| Crystal | Space group | Method | DD-r²SCANH direct–fundamental gap difference E<sub>g</sub>,dir − E<sub>g</sub> [eV] |
|---|---|---|---|
| Mg<sub>3</sub>ScO<sub>3</sub>N | P4/mmm | DD-r2SCANH | 0.00 |
| Cu3NbTeSe3 | R3m | DD-r2SCANH with spin-orbit coupling | 0.62 |
| ordered Mg<sub>0.5</sub>Zn<sub>0.5</sub>SnO<sub>3</sub> | R3 | DD-r2SCANH with spin-orbit coupling | 0.15 |
| KTl2BiCl6 | R-3 | DD-r2SCANH with spin-orbit coupling | 0.17 |
| YZnPO | R-3m | DD-r2SCANH with spin-orbit coupling | 0.06 |
| RhBO<sub>3</sub> | P6<sub>3</sub>/m | DD-r2SCANH with spin-orbit coupling | 0.03 |
| AgBrF<sub>4</sub> | C2/m | DD-r2SCANH with spin-orbit coupling | 0.18 |
| CaGa2SiO6 | P21/c | DD-r2SCANH with spin-orbit coupling | 0.00 |
| KCuTe | P6<sub>3</sub>/mmc | DD-r2SCANH with spin-orbit coupling | 0.00 |
| chalcopyrite cadmium germanium diphosphide | - | DD-r2SCANH with spin-orbit coupling | 0.00 |
| LiTl<sub>4</sub>F<sub>5</sub> | I4/m | DD-r2SCANH with spin-orbit coupling | 0.00 |
| TlBaScBr<sub>6</sub> | P2<sub>1</sub> | DD-r2SCANH with spin-orbit coupling | 0.07 |
| K2AuNbO4 | Amm2 | DD-r2SCANH with spin-orbit coupling | 0.26 |
| LaI3 | P63/m | DD-r2SCANH with spin-orbit coupling | 0.00 |
| Ga<sub>2</sub>UO<sub>6</sub> | P-31m | DD-r2SCANH with spin-orbit coupling | 0.03 |